compound, case, functional, remark, log10 of the rate constant of the reaction from the adsorbed state in s⁻¹ (400 °C)
Cu2O(100) with 5.6 bridging OH per nm² (a model of copper's native oxide), "reaction O-[C3H9Si]* + MoCl5 → O-MoCl4* + [C3H9Si]Cl at a full inhibitor layer of (dimethylamino)trimethylsilane (bound by SiMe3(NMe2) + H* → SiC3H9* + C2H7N; 2.8 per nm²), 1.43 nm² cell, gas at 10 Pa", transition-state theory on optB88-vdW//r2SCAN+rVV10, "not checked against measurements; an unconfirmed saddle; its electronic state is in doubt; the adsorbed precursor is ionized, so this holds only at about one per cell; with estimated vibrations", -9.6